First-principles data

Q: What does LAK on r²SCAN geometries give for the nearest metal to an H on metal at an O vacancy holding one H (charge -1; with two electrons trapped on metals) in amorphous phase of InGaZnO₄ (3 K/ps quench) (remark: such values missed their lab check; a learned potential made the glass; some sites may ionize in a larger cell; most sites are probably less stable than at charge +1)?
A: The mean absolute ⁶⁷Zn quadrupolar coupling constant C_Q over 7 sites where that atom is Zn is 24.6 MHz, the minimum magnitude of the ⁶⁷Zn quadrupolar coupling constant C_Q over 7 sites where that atom is Zn is 14.7 MHz, the 7-site maximum of the magnitude of C_Q = eQV_zz/h for Zn-67 where the atom in question is Zn is 38.3 MHz and the 1σ dispersion in the magnitude of C_Q (e²qQ/h) for ⁶⁷Zn over 7 zinc sites is 9.4 MHz.